Calculations on the etch step (*Si)SiF3 + HF(g) → *SiH + SiF4(g) (HF breaking the last Si-Si back bond; once the site has reacted with 2 HF) on hydrogen-passivated Si$_{0.5}$Ge$_{0.5}$(100)-2×1 surface with a single H bonded to every dimer atom (Si site with initial bond lengths Si–F 1.58, 1.59, 1.59 Å and Si–Si 2.33 Å, 2.33 Å bond cleaved, 1.22 nm² cell) with HSE06-D3(BJ)//r2SCAN+rVV10 with a ωB97M-V cluster correction (remark: r2SCAN+rVV10 missed its lab check on barriers; may include the relief of strain in an etched pit; one random arrangement of the alloy) yield a reverse barrier from the adsorbed products of 3.16 eV.

Calculations on a Si dangling bond (back-bonded to two Ge and one O) near the HfO$_2$/SiO$_2$/Si$_{0.75}$Ge$_{0.25}$(001) interface with Si$_{0.75}$Ge$_{0.25}$ strained to Si (0.4 Å into the Si0.75Ge0.25 from interface 4, the lower (001) face of Si0.75Ge0.25 against SiO2, total charge 0, reaction: among the atoms of Si-H + HCl, a step that breaks Si-H, O-H and Hf-Cl and forms Si-Cl and H-H) with HSE06 (remark: one path at one site in one model; a more direct path may be much lower; the products have a lower arrangement; not checked against measurements) yield a reverse barrier of 1.10 eV.

With HISS, we obtain for oxygen vacancy near the a-HfO$_2$/a-InGaZnO$_4$ interface (5.7 Å into the amorphous HfO2 from interface 1, total charge +2, reaction: H in the O vacancy + H on a nearby anion → the vacancy + H2) (remark: one path at one site in one model; the products have a lower arrangement; not checked against measurements) a reverse barrier of 0.29 eV.

With r²SCAN, we obtain for oxygen vacancy near the a-HfO$_2$/a-In$_3$GaZn$_2$O$_8$ interface (0.5 Å into the amorphous In3GaZn2O8 from interface 2, total charge +1, reaction: H in the O vacancy → the vacancy + H on a nearby anion) (remark: one path at one site in one model; may include a change elsewhere in the stack; the products have a lower arrangement; not checked against measurements) a reverse barrier of 0.33 eV and a reaction energy ΔE$_r$ (E$_{FS}$ − E$_{IS}$) of 1.06 eV.

With HISS, we obtain for a Ge dangling bond back-bonded to three Ge atoms near the Al$_2$O$_3$/Ge(001) interface (0.6 Å into the Ge from interface 2, the lower (001) face of Ge against Al2O3, total charge +1, reaction: Ge-H + H on an anion → bare Ge + H2) (remark: one path at one site in one model; the end was held apart, and is no minimum; a doubtful saddle; no saddle lies above both ends; not checked against measurements) a reverse barrier of 0.00 eV.

Calculations on the etch step *Al + *OH + HF(g) + NH3(g) → *Al-F + H2O(g) + NH3(g) (HF turning OH into H2O, with NH3 as the proton's relay) on AlN(0001) with 3 OH + 1 H$_2$O per four top-layer Al atoms, one on each (simulation cell of 1.00 nm²) with RPBE//r2SCAN+rVV10 (remark: not checked against measurements; a barrierless path may exist; a higher saddle may lie on the way; other bonds change too; the polar slab has an unscreened field; the saddle covers only a later part of the step; the saddle covers only part of the step; the surface is metastable, as it has a lower form) yield a reverse barrier from the adsorbed products of 0.54 eV.

With r²SCAN, we obtain for a Si dangling bond back-bonded to three C atoms near the Al$_2$O$_3$/4H-SiC(0001) interface (0.9 Å into the 4H-SiC from interface 1, the Si face, (0001), of 4H-SiC against Al2O3, total charge 0, reaction: Si• + H2 → Si-H + H) (remark: one path at one site in one model; the end was held apart, and is no minimum; a doubtful saddle; no saddle lies above both ends; the H2 is bound to the site; the same calculation in HSE06 missed its lab check) a reverse barrier of 0.00 eV.

With r2SCAN+rVV10, we obtain for a regular Zn-O bond near the interface of amorphous Al2O3 on amorphous InGaZn4O7 (0.2 Å into the amorphous Al2O3 from interface 1, total charge 0, reaction: among the atoms of Zn-O + HF, a step that breaks Zn-O, O-H, O-Al, Al-O, Al-O, Al-O, Al-O and F-H and forms Ga-O, O-Al, O-Al, O-Al, Al-O, Al-F, Al-O, Al-O, Al-O, Al-F, Al-O and O-H) (remark: one path at one site in one model; a more direct path may be much lower; an end point may not be fully relaxed; more than one step, with one saddle converged; the products have a lower arrangement; not checked against measurements) a reverse barrier of 0.74 eV.

With HISS, we obtain for oxygen vacancy near the a-HfO$_2$/a-InGaZn$_4$O$_7$ interface (0.8 Å into the amorphous HfO2 from interface 2, total charge +2, reaction: H in the O vacancy + H on a nearby anion → the vacancy + H2) (remark: one path at one site in one model; the products have a lower arrangement; not checked against measurements) a reverse barrier of 0.14 eV.

Calculations on a Si dangling bond (backed by two Si and one Ge, a model of the Pb1 centre) near the interface of SiO$_2$ on Si$_{0.75}$Ge$_{0.25}$(001) strained to the silicon lattice (1.0 Å into the Si0.75Ge0.25 from interface 1, total charge +1, reaction: Si-H → bare Si + H in a nearby bond) with HISS (remark: one path at one site in one model; the same calculation in HSE06 missed its lab check) yield a reverse barrier of 0.71 eV.

With RPBE, we obtain for oxygen vacancy near the a-Al$_2$O$_3$/a-InGaZnO$_4$ interface (2.4 Å into the amorphous InGaZnO4 from interface 1, total charge 0, reaction: the O vacancy + H2 → 2 H on its cations) (remark: one path at one site in one model; the H2 is bound to the site; may include a change elsewhere in the stack; not checked against measurements) a reverse barrier of 1.39 eV.

Calculations on the etch step *TiF + *O + HF(g) + H2O(g) → *TiF-F + *O-H + H2O(g) (HF splitting its H-F bond over TiF and O, with H2O as the proton's relay) on fluorinated anatase TiO2(001), with 4.7 terminal F per nm² (surface area of 1.28 nm² per cell) with ωB97M-V//r2SCAN+rVV10 (remark: not checked against measurements; a barrierless path may exist; a higher saddle may lie on the way; the saddle covers only a later part of the step; the saddle covers only part of the step) yield a reverse barrier from the adsorbed products of 0.46 eV.

With HISS, we obtain for Ge dangling bond with two Ge and one O back bonds near the Ge(001)/GeO$_2$ interface (0.9 Å into the Ge from interface 1, total charge 0, reaction: Ge-H + H2O → Ge-OH + H2) (remark: one path at one site in one model; an end point may not be fully relaxed; more than one step, with one saddle converged; the products have a lower arrangement; not checked against measurements) a reverse barrier of 0.74 eV.

With rev-vdW-DF2//r2SCAN+rVV10, we obtain for the etch step *Hf + *OH + HBr(g) → *Hf-Br + H2O(g) (HBr turning OH into H2O) on aminated m-HfO$_2$(001) with 3.8 bridging NH$_2$ and 3.8 bridging OH per nm² (surface area of 1.06 nm² per cell) (remark: not checked against measurements; a lower path may exist; other bonds change too; the surface is metastable, as it has a lower form) a reverse barrier from the adsorbed products of 1.10 eV and an overall energy barrier, desorption included (largest energy rise from any state to any later state) of 2.01 eV.

With HISS, we obtain for non-defect Si–Si bond near the interface of Si(001) covered by Si$_4$O$_5$N$_2$ (0.1 Å into the amorphous Si4O5N2 from interface 2, total charge +1, reaction: Si-H-Si → Si-Si + H on a nearby anion) (remark: one path at one site in one model; an end point may not be fully relaxed; more than one step, with one saddle converged; the products have a lower arrangement; not checked against measurements) a reverse barrier of 1.18 eV.

With HISS, we obtain for DB_In (back bonds to 2 As + 1 O) near the HfO$_2$/InAs interface on the In-terminated (001) face of InAs (0.3 Å into the InAs from interface 1, the upper cation-terminated (001) face of InAs against HfO2, total charge +1, reaction: In-H + H on an anion → bare In + H2) (remark: one path at one site in one model; the atom ends bonded to another, not bare; an end point may not be fully relaxed; not checked against measurements) a reverse barrier of 0.19 eV and a reaction energy ΔE$_r$ (E$_{FS}$ − E$_{IS}$) of 0.76 eV.

With r2SCAN+rVV10, we obtain for the reaction O-Zr(NMe2)3* + H → O-Zr(NMe2)2* + HNMe2 (ligand's removal by a hydrogen atom; following O-H* + Zr(NMe2)4 → O-Zr(NMe2)3* + HNMe2; the grafted Zr is bonded to one O and one OH of the surface) on α-cristobalite SiO2(101) with 4.9 single silanols per nm² (1.63 nm² cell) (remark: not checked against measurements; a lower path may exist; other bonds change too) a reverse barrier from the adsorbed products of 1.14 eV and an overall activation energy, largest rise from any state to a later one, with desorption included of 0.62 eV.

With HSE06-D3(BJ)//r2SCAN+rVV10, we obtain for the reaction Si2H6(g) → SiH3* + SiH3* (dissociative adsorption; SiH3 goes to the P atom and SiH3 to the Si atom) at the two atoms of one dimer (bare Si and bare P) on otherwise H-covered Si(001)-2×1 (2.36 nm² cell) (remark: r2SCAN+rVV10 missed its lab check on barriers; its electronic state is in doubt) a reverse barrier of 1.12 eV.

Calculations on the reaction SiH2Cl* → SiH2* + Cl* (decomposition of an adsorbed fragment; the group's Cl moves to a surface Si atom that is three or more bonds from its site, and its Si atom bonds to a surface Si atom that is two bonds from its site) at the two atoms of one dimer (Si-SiH2Cl and Si-Cl) on otherwise clean 2×1-reconstructed Si(001) under an in-plane strain of +3.0% (A = 2.51 nm² per surface cell) with RPBE//r2SCAN+rVV10 (remark: r2SCAN+rVV10 missed its lab check on barriers; a bare dimer is flat rather than buckled in some state; its electronic state is in doubt; on this stretched face a flat dimer may be lower; the path was followed in a higher electronic state) yield a reverse barrier of 1.12 eV.

Calculations on Si dangling bond with two Si and one O back bonds near the Si(001)/Al$_2$O$_3$ interface (0.6 Å into the Si from interface 1, the upper (001) face of Si against Al2O3, total charge 0, reaction: Si• + NH3 → Si-NH2 + H) with LC-ωPBE (remark: one path at one site in one model; the bonds that change differ from those named; the released atom ends up bonded, not free; not checked against measurements) yield a reverse barrier of 0.48 eV.

With HSE06-D3(BJ)//r2SCAN+rVV10, we obtain for the etch step *Al + *OH + HF(g) → *Al-F + H2O(g) (HF turning OH into H2O; once the site has reacted with 1 HF) on bare α-Al2O3(0001) (1.37 nm² cell) (remark: not checked against measurements; a barrierless path may exist; a higher saddle may lie on the way; a lower path may exist; a surface atom is also pulled from its site; the saddle covers only a later part of the step; the saddle covers only part of the step) a reverse barrier from the adsorbed products of 0.86 eV.

With HISS, we obtain for a near-interface Si dangling-bond defect backed by one N and two C at nitrided SiO$_2$ on 4H-SiC(11$\bar{2}$0) (0.6 Å into the 4H-SiC from interface 2, total charge 0, reaction: Si• + H2O → Si-OH + H) (remark: one path at one site in one model; the bonds that change differ from those named; an end point may not be fully relaxed; not checked against measurements) a reverse barrier of 0.96 eV.

Calculations on the reaction CH3* + H* → CH4(g) (recombinative desorption) at two neighbouring atoms of a step's edge (C-CH3 and C-H) on otherwise H-terminated 4H-SiC(0001) with bilayer steps (A = 2.62 nm² per surface cell) with HSE06-D3(BJ)//r2SCAN+rVV10 (remark: r2SCAN+rVV10 missed its lab check on barriers; a higher saddle may lie on the way; a spin crossing wasn't calculated; its electronic state is in doubt; the saddle covers only part of the step) yield a reverse barrier from the adsorbed products of 0.69 eV.

Calculations on the ligand transfer F* + AlCl(CH3)2 → Cl* + AlF(CH3)2, which hands Cl to a top Ga atom (originally bonded to 3 F and 2 O; already with 2 Cl in place of as many F) on fluorinated β-Ga$_2$O$_3$ (010) surface with an F coverage of 11.6 nm⁻² (surface area of 1.37 nm² per cell) with r2SCAN+rVV10 (remark: this method missed its lab check on barriers; a higher saddle may lie on the way; other bonds change too; the surface is metastable, as it has a lower form) yield a reverse barrier from the adsorbed products of 0.31 eV.